Cs<sub>2</sub>F<sub>6</sub>Sn (P-3m1)
functional: r²SCAN
calculated band gap: 6.7 eV

HfPtZn (Cmcm)
functional: GGA-PBEsol
formation energy: -0.8 eV per atom

Bi3Nb12WO36 (P1)
functional: r²SCAN
volume: 13 Å³ per atom

C<sub>3</sub>In<sub>2</sub>N<sub>6</sub> (R-3c), (01-12) surface
functional: r²SCAN
ionization potential: 6.6 eV

Fe<sub>10</sub>Si<sub>2</sub>Y (Immm)
functional: r²SCAN
shear modulus: 82 GPa
Young's modulus: 205 GPa

Ca<sub>8</sub>Ge<sub>5</sub>O<sub>28</sub>Si<sub>3</sub>Zn<sub>4</sub> (P1)
functional: r2SCAN+rVV10
volume: 13 Å³ per atom

Cu<sub>16</sub>Fe<sub>7</sub>Se<sub>32</sub>Sn<sub>8</sub>Zn (I-42m)
functional: r²SCAN
shear modulus: 25 GPa
Young's modulus: 66 GPa

grossular (Al<sub>2</sub>Ca<sub>3</sub>O<sub>12</sub>Si<sub>3</sub>)
functional: r²SCAN
formation energy: -3.3 eV per atom
observed: formation enthalpy = -6646.2 kJ/mol (grossular, 298 K)